Simulation summary

Q: What does SevenNet-l3i5 (machine-learned potential) give for CaNi4O8 (R-3m) (+0.5% isotropic strain within the (0001) plane)?
A: The E(ε) − E(0) is 0.393 meV per atom and the average in-plane stress (tensile positive) is 1.047 GPa.

Task: estimate the DFT (r2SCAN) result for ordered Mg0.6Zn0.4O (C2/m) ((010) plane strained biaxially by +1.5%, remaining dimensions unchanged).
Answer: E(ε) − E(0) 5.538 meV per atom and average in-plane stress (tensile positive) 6.049 GPa

Task: estimate the DFT (r2SCAN) result for β-beryllia ((110) plane strained biaxially by +4.5%, remaining dimensions unchanged).
Answer: E(ε) − E(0) 45.74 meV per atom and average in-plane stress (tensile positive) 20.92 GPa

Task: estimate the SCAN+rVV10 result for CaIrO3-type magnesium metasilicate (uniaxial [010] strain of +2%).
Answer: E(ε) − E(0) 3.926 meV per atom and σ (uniaxial, tension positive) 8.259 GPa

Task: estimate the DFT (r2SCAN) result for ZnWN2 (P63/mmc) (-0.75% isotropic strain within the (10-10) plane).
Answer: E(ε) − E(0) 2.086 meV per atom and average in-plane stress (tensile positive) -4.532 GPa

Task: estimate the DFT (PBEsol) result for Ga4AlP4Sb (Imm2) (-3% isotropic strain within the (001) plane).
Answer: E(ε) − E(0) 16.12 meV per atom and average in-plane stress (tensile positive) -4.127 GPa

Q: What does Buckingham (force field) give for titania (TiO2) (Pna21) (ε = +2% along [010], all other strain components zero)?
A: The E(ε) − E(0) is 2.738 meV per atom and the σ (uniaxial, tension positive) is 1.711 GPa.

Task: estimate the DFT (r2SCAN) result for In2AlN3 (P3m1) (uniaxial [0001] strain of -1.5%).
Answer: E(ε) − E(0) 2.869 meV per atom and σ (uniaxial, tension positive) -4.235 GPa

Task: estimate the SG4 result for In2Al2As3Sb (R3m) (uniaxial [1-100] strain of +2%).
Answer: E(ε) − E(0) 1.933 meV per atom and σ (uniaxial, tension positive) 1.323 GPa

Q: What does DFT (LDA) give for CuBS2 (I-42d) (+3% biaxial strain in the (110) plane, other dimensions held)?
A: The E(ε) − E(0) is 22.74 meV per atom and the average in-plane stress (tensile positive) is 8.603 GPa.

Task: estimate the PET-MAD-S 1.6 (machine-learned potential) result for ordered Ta0.5Nb0.5Pt (C2/m) (+1.6% isotropic strain within the (001) plane).
Answer: E(ε) − E(0) 11.20 meV per atom and average in-plane stress (tensile positive) 6.598 GPa

Task: estimate the DFT (r2SCAN) result for IrIn6 (P4/mmm) ((001) plane strained biaxially by -3%, remaining dimensions unchanged) (remark: doubtful: two programs disagree under PBEsol).
Answer: E(ε) − E(0) 20.06 meV per atom

Task: estimate the hybrid DFT (HSE06) result for TiRu2Ge (Fm-3m) (sheared by +1.8% between the [110] and [001] axes).
Answer: E(ε) − E(0) 1.983 meV per atom and shear stress 2.596 GPa

Task: estimate the DFT (PBEsol) result for CdZn3S3Se (R3m) (sheared by +1.5% between the [0001] and [11-20] axes).
Answer: E(ε) − E(0) 0.338 meV per atom and shear stress 0.339 GPa

Q: What does GFN1-xTB (tight binding) give for rock-salt PbSe (Fm-3m) (-3.6% uniaxial strain along [111], other dimensions held)?
A: The E(ε) − E(0) is 13.06 meV per atom and the σ (uniaxial, tension positive) is -4.529 GPa.

Task: estimate the MS0 result for Hf2Ge (I4/mcm) (uniaxial [100] strain of +4.5%).
Answer: E(ε) − E(0) 24.34 meV per atom and σ (uniaxial, tension positive) 8.928 GPa

Q: What does PET-MAD-S 1.6 (machine-learned potential) give for Ga2NP (R3m) (uniaxial [1-100] strain of +2%)?
A: The E(ε) − E(0) is 3.089 meV per atom and the σ (uniaxial, tension positive) is 3.098 GPa.

Q: What does r²SCAN+rVV10 give for SrIn2I4 (C2/m) ((010) plane strained biaxially by -2.4%, remaining dimensions unchanged)?
A: The E(ε) − E(0) is 4.778 meV per atom and the average in-plane stress (tensile positive) is -0.833 GPa.

Q: What does rev-vdW-DF2 give for trigonal Se (P3121) (+3.38% shear strain between [0001] and [1-100])?
A: The E(ε) − E(0) is 2.656 meV per atom and the shear stress is 0.982 GPa.

Task: estimate the DFT (r2SCAN) result for Ba4P2O (Cmce) (+1% isotropic strain within the (001) plane).
Answer: E(ε) − E(0) 1.163 meV per atom and average in-plane stress (tensile positive) 0.582 GPa

Q: What does r²SCAN+rVV10 give for Ba2LaNbO6 (I4/m) (uniaxial [100] strain of -0.8%)?
A: The E(ε) − E(0) is 0.421 meV per atom and the σ (uniaxial, tension positive) is -1.048 GPa.

Task: estimate the DFT (PBEsol) result for rock-salt GaN (Fm-3m) (-3% biaxial strain in the (111) plane).
Answer: E(ε) − E(0) 32.85 meV per atom and average in-plane stress (tensile positive) -19.72 GPa

Task: estimate the DFT (PBEsol) result for 10H-SiC (P3m1) (+0.5% uniaxial strain along [0001]).
Answer: E(ε) − E(0) 0.428 meV per atom and σ (uniaxial, tension positive) 2.647 GPa

Task: estimate the DFT (r2SCAN) result for Sn5SSe3Te (R3m) (+1.5% uniaxial strain along [0001], other dimensions held) (remark: doubtful: a control may not isolate what it is meant to, or may not be quite as described).
Answer: E(ε) − E(0) 0.610 meV per atom and σ (uniaxial, tension positive) 0.407 GPa